Simulation summary

TaBr<sub>3</sub>F<sub>2</sub> + HF → TaBr<sub>2</sub>F<sub>3</sub> + HBr (gas-phase protonolysis) by PBE0-D3(BJ)//ωB97X-D3(BJ) (remark: the same calculation in ωB97M-V missed its lab check on transition metals' reaction enthalpies) -> reaction enthalpy at 298 K -23.8 kJ/mol